Simulation summary

## a-GaZnO (Ga:Zn = 1:5), Zn atom (bonded to 4 O; 3.09 Å from the defect) at interstitial H (charge -1; as a hydroxyl; nearest metals Ga at 2.4 Å, Zn at 2.5 Å, Zn at 2.5 Å, Zn at 2.6 Å and Zn at 3.0 Å)
HSE06 on r2SCAN geometries results
remark: such values missed their lab check; a learned potential made the glass; it may ionize in a larger cell; metals trap two of the electrons, and in HSE06 such forms are almost never as stable as charge +1; includes a lasting rearrangement of the glass; the sign means little, as η is near 1
quadrupole coupling C_Q of ⁶⁷Zn: -21.4 MHz

## amorphous In-Ga-Zn oxide (In:Ga:Zn = 5:1:6), Zn atom (bonded to 4 O at 1.94 to 2.07 Å), defect-free, quenched sample 3
LAK on r2SCAN geometries results
remark: such values missed their lab check; a learned potential made the glass
quadrupole coupling C_Q of ⁶⁷Zn: 15.9 MHz

## amorphous In-Zn oxide (In:Zn = 1:5), Zn atom (bonded to 4 O at 1.95 to 2.00 Å) (the lower in coupling of 2 such), defect-free, quenched sample 1
LAK on r2SCAN geometries results
remark: such values missed their lab check; a learned potential made the glass
quadrupole coupling C_Q of ⁶⁷Zn: 6.2 MHz

## amorphous indium gallium zinc oxide with an atomic ratio of In:Ga:Zn = 3:1:2, Zn atom (bonded to 5 O at 1.92 to 2.21 Å), non-defective cell, melt-quench realization 1
r²SCAN results
remark: such values missed their lab check; a learned potential made the glass
quadrupole coupling C_Q of ⁶⁷Zn: 26.3 MHz
field-gradient asymmetry η: 0.69

## amorphous InGaZnO4 (cooled at 270 K/ps), Zn atom (with a share of the trapped electrons; neighbours O at 1.98, 2.17 and 2.20 Å; nearest metal In at 2.58 Å; 1.57 Å from the defect) at an O vacancy holding one H (charge -1; as H on metal; the missing O was bonded to 1 In, 1 Ga and 1 Zn; nearest metals Zn at 1.6 Å, In at 2.0 Å, Ga at 2.5 Å, Zn at 3.1 Å and Zn at 3.5 Å)
r²SCAN results
remark: such values missed their lab check; a learned potential made the glass; it may ionize in a larger cell; metals trap two of the electrons, and in HSE06 such forms are almost never as stable as charge +1; includes a lasting rearrangement of the glass
quadrupole coupling C_Q of ⁶⁷Zn: -25.5 MHz
field-gradient asymmetry η: 0.53

## amorphous indium gallium zinc oxide with an atomic ratio of In:Ga:Zn = 2:1:2, Zn atom (bonded to 4 O; 3.68 Å from the defect) at an O vacancy holding two H (charge 0; as two H on metals; the missing O was bonded to 3 In and 1 Ga; nearest metals Ga at 1.9 Å, In at 2.3 Å, In at 2.6 Å, In at 2.6 Å and Ga at 3.3 Å)
HSE06 on r2SCAN geometries results
remark: such values missed their lab check; a learned potential made the glass
quadrupole coupling C_Q of ⁶⁷Zn: 16.3 MHz

## amorphous In-Ga-Zn oxide (In:Ga:Zn = 1:1:2), Zn atom (bonded to 3 O and 1 H; to 4 O without the defect; 1.71 Å from the defect) at an O vacancy holding one H (charge -1; as H on metal; the missing O was bonded to 1 Ga and 2 Zn; nearest metals Ga at 1.8 Å, Zn at 2.0 Å, Zn at 2.6 Å, Zn at 3.2 Å and Zn at 3.7 Å)
r²SCAN results
remark: such values missed their lab check; a learned potential made the glass; it may ionize in a larger cell; metals trap two of the electrons, and in HSE06 such forms are almost never as stable as charge +1; includes a lasting rearrangement of the glass
quadrupole coupling C_Q of ⁶⁷Zn: -22.3 MHz
field-gradient asymmetry η: 0.67

## amorphous indium gallium zinc oxide with an atomic ratio of In:Ga:Zn = 3:1:1, Zn atom (bonded to 4 O at 1.91 to 2.12 Å), non-defective cell, melt-quench realization 4
r2SCAN with semicore states results
remark: such values missed their lab check; a learned potential made the glass
quadrupole coupling C_Q of ⁶⁷Zn: 25.3 MHz